Computed values

crystal; space group; case; functional; remark; heat of formation [eV per atom]
Ru3Al4; No. 166; -; HSE06; doubtful: it includes the strain energy of another functional's geometry; -0.66
AuCuS; Cmcm; -; PET-OMAD-S (machine-learned potential); -; -0.08
Ta7Pd6; R-3m; -; PBEsol; -; -0.22
Ba2SrCu3As3; R32; R32 order with 42% unlike pairs; r2SCAN; -; -0.91